Simulation summary

- AlCd4O8V [P2/m, monoclinic]: RPBE (remark: doubtful) hole mass (harmonic mean over directions) 2.087 m_e
- ordered Na3OCl0.5Br0.5 [P4/mmm, tetragonal]: GGA-PBE volume 19 Å³ per atom
- Al2InN6Sc3 [P3m1, trigonal], on the lattice of InGa3Al2N6: GGA-PBEsol mean electron effective mass 1.11 electron masses
- TaS2, sheet, -1.2% biaxial strain in its plane: PET-OMAD-S (machine-learned potential) (remark: without LO-TO splitting) highest zone-center phonon frequency 387 cm⁻¹